* a Si vacancy near the interface of SiO2 on Si(001) (model 3), 4.9 Å into the Si from interface 1, at a site bonded to 4 Si: HISS (remark: one site in one model; a nearby site is lower; a lower state of another sort isn't counted; a broken-symmetry spin state; the same calculation in HSE06 missed its lab check) E(+1/0) − EV, with EV of Si 0.23 eV, E(0/-1) − EV, with EV of Si 1.00 eV
* one adsorbed silver atom on the (110) surface of Ag: DFT-PBEsol (remark: the same calculation in r2SCAN+rVV10 missed its lab check on metal adatoms) adsorption energy relative to the free atom (negative = bound) -2.824 eV
* the gas-phase protolysis Ta(CH3O)4(NH2) + NH3 → Ta(CH3O)3(NH2)2 + CH3OH: transition-state theory with Eckart tunneling on PBE0-D3(BJ)//ωB97X-D3(BJ) (remark: the same calculation in ωB97M-V missed its lab check on rates) log₁₀ of the rate coefficient in cm³ molecule⁻¹ s⁻¹ at 100 °C in the high-pressure limit -16.9, log₁₀ of the rate coefficient in cm³ molecule⁻¹ s⁻¹ at 200 °C in the high-pressure limit -16.3, log₁₀ of the rate coefficient in cm³ molecule⁻¹ s⁻¹ at 300 °C in the high-pressure limit -15.9, log₁₀ of the rate coefficient in cm³ molecule⁻¹ s⁻¹ at 400 °C in the high-pressure limit -15.6
* H_i near the o-Hf0.5Zr0.5O2(100)/a-Al2O3 interface, 3.5 Å into the amorphous Al2O3 from interface 1, bonded to 1 O at charge +1, bonded to 2 Al at charge -1, Fermi level at the VBM of orthorhombic Hf0.5Zr0.5O2, against H2 molecules: HISS (remark: one site in one model; its depth differs with its charge; not checked against measurements) defect formation energy in charge state +1 -3.90 eV
* reaction of adsorbed IrCl(CO)3 with adsorbed Si to give adsorbed Ir(CO)3 and adsorbed SiCl on Ir(111) pre-covered with 7.8 Si atoms per nm², supercell area of 1.03 nm²: rev-vdW-DF2 (remark: this method missed its lab check on clean surfaces' barriers; the barrier may be far too high, as the path may not begin at the reactant's lowest pose; only an estimate, as no saddle converged) ΔΔE_TS (covered − clean, each vs. gas phase) 2.15 eV
* TiSi2 (titanium disilicide) (Cmcm), Co(Ti), chemical potentials bounded by the elemental phases or spontaneous vacancy formation, competing compounds not considered: RPBE on r²SCAN geometries (remark: not checked against measurements) Co impurity formation energy in the Ti-rich limit, referenced to bulk Co 2.02 eV, Co impurity formation energy in the Si-rich limit, referenced to bulk Co 0.64 eV
* ZrSiO4 (zirconium(IV) silicate) (I41/amd), V(O)–V(O) center, charge +1, spin 1/2, about C2v symmetry, nucleus: Zr with 7 O at 2.05 to 2.25 Å, 3.7 Å from the atom with the most spin, mean of 2 alike: DD-PBE0 on HSE06 geometries spin-up minus spin-down electron count in the atom's Voronoi cell 0.104 electrons
* gas-phase oxidative addition of H2S at Rh(C2H4)2(acac) to form RhH(C2H4)2(acac)(SH), acac: acetylacetonate: r²SCAN-D4//ωB97X-D3(BJ) (remark: the same calculation in ωB97M-V missed its lab check on transition metals' reaction enthalpies) ΔrH(298 K) 5.2 kJ mol⁻¹